Simulation summary

DFT-LDA run on Sr4CaCdPNBi2 (P4mm, tetragonal) finished: B0 = 45 GPa
r²SCAN run on Pt5Pd3 (R-3m, rhombohedral), Ni substituting for Pd (Ni_{Pd}), site fraction 1/12 (remark: doubtful) finished: net μ_spin per cell = 9.76 μ_B